Task: estimate the r2SCAN meta-GGA result for L12 LuAl3 in Pm-3m (remark: doubtful).
Answer: mean carrier speed at the Fermi energy 8.664 10⁵ m/s